SrLa (space group P3̄m1) / DFT (PBEsol) (remark: doubtful) / mean Fermi velocity: 1.962 10⁵ m/s